First-principles data

crystal	space group	case	method	remark	top zone-centre optical mode [cm-1]
monoclinic ordered Hf0.5Zr0.5S1.5Se0.5	Pm	-	HSE06+D3	without LO-TO splitting	326
trigonal TiPtS2Se2	P-3m1	-	r2SCAN+D3(BJ)	without LO-TO splitting	344
tetragonal ordered Ba0.5Sr0.5CuSF	P4mm	[110]–[001] shear strain: +2.4%	GGA-PBEsol	without LO-TO splitting	306
tetragonal LaRhBN	P4/nmm	-	GGA-PBEsol	without LO-TO splitting	958
cubic YAuAgIn	F-43m	-	PET-OMat-S (machine-learned potential)	without LO-TO splitting	143
tetragonal Cu2ScAlSe4	I-42m	-	r²SCAN	without LO-TO splitting	352
LiRhTe2	R-3m	-	HSE06	without LO-TO splitting	210
FePdPt2	P4/mmm	-	N12	without LO-TO splitting	212
tetragonal MgY2Ag	P4/mmm	-	HISS	without LO-TO splitting	232
tetragonal HfPtPdAg	I-4m2	-	GGA-PBEsol	without LO-TO splitting	181
hexagonal RbBrCl2	P63/mmc	-	r²SCAN	without LO-TO splitting	298
trigonal LiIrS2	P-3m1	-	PET-OMAD-S (machine-learned potential)	without LO-TO splitting	337
cubic Li3Ga	Fm-3m	under biaxial strain of -2.4% in the (110) plane	r²SCAN	without LO-TO splitting	421
tetragonal CuBS2	I-42d	under biaxial strain of +3% in the (110) plane	r²SCAN	without LO-TO splitting	636
rhombohedral ZnCrF6	R-3	uniaxial strain ε = -1.2% along [0001]	GGA-PBEsol	without LO-TO splitting	630
Ag2CaPbBr6	R3	-	PET-OMAD-S (machine-learned potential)	without LO-TO splitting	178
monoclinic Mg3PBr3	Pm	with the lattice vectors of Mg3PCl3	r²SCAN	without LO-TO splitting	465
SrMgO2	P3121	on the lattice of BaMgO2	SevenNet-0 (machine-learned potential)	without LO-TO splitting	523
tetragonal Cs2SrSnTe4	I-42m	with the lattice vectors of Rb2SrSnTe4	HSE06	without LO-TO splitting	186
rhombohedral PbZn3Se4	R3m	-	GGA-PBEsol	without LO-TO splitting	219
Ti3Cu4Ge2	P-62m	-	MACE-MPA-0 (machine-learned potential)	without LO-TO splitting	251
trigonal magnesium telluromolybdate	P312	-	SevenNet-l3i5 (machine-learned potential)	without LO-TO splitting	632
rhombohedral PtNi	R-3m	with the lattice vectors of CuNi	r²SCAN	without LO-TO splitting	360
ilmenite-type MnGeO3	R-3	-	GGA-PBEsol	without LO-TO splitting	646